With LAK, we obtain for B20 MnSi (+3% uniaxial strain along [110]) a calculated band-gap energy of 0.00 eV. As measured, unstrained MnSi (P213) has a band gap of 0 eV (a metal, no gap).
With optB86b-vdW+U, we obtain for TaVO5 (space group Cmcm, no. 63) a calculated band-gap energy of 1.30 eV.
With r2SCAN, we obtain for In4P2AsSb (space group Pmm2, no. 25) a calculated band-gap energy of 0.21 eV.
Calculations on Hf3NbO8 (space group Pm-3m) with PBE+U yield a calculated band-gap energy of 0.00 eV.
With rev-vdW-DF2, we obtain for NbMoSe4 (space group P-6m2, no. 187) (+1.5% biaxial strain in the (0001) plane) a calculated band-gap energy of 0.00 eV.
Calculations on Co4GeSi3 (space group R3, no. 146) (+1% biaxial strain in the (0001) plane) with r2SCAN yield a calculated band-gap energy of 0.00 eV.
Calculations on CuPt-ordered InGaAs2 (space group R3m, no. 160) (+1% uniaxial strain along [0001]) with PBEsol yield a calculated band-gap energy of 0.00 eV. When Ga0.5In0.5As (alloy, F-43m) is measured, the band gap is 0.72 eV (polycrystal, 300 K, direct, n = 5e16 to 2.5e18 cm-3, photoconductivity).
Calculations on TaMo3S8 (space group Imm2, no. 44) (+4.5% biaxial strain in the (010) plane) with GFN1-xTB (tight binding) (remark: doubtful: it relaxed to a cell whose proportions differ from the given one's by over 8%) yield a calculated band-gap energy of 0.00 eV.